At the DFT-r2SCAN level, the (001) facet of Ti₂Na₂Sb₂O in I4/mmm, no. 139 (top layer Na, then Sb) shows a surface formation energy of 0.24 J m-2.